Computed values

Formula; Space group; Method; Average volume per atom [Å^3/atom]
orthorhombic ZrV2Nb2N5; Imm2, #44; GGA-PBEsol; 10.0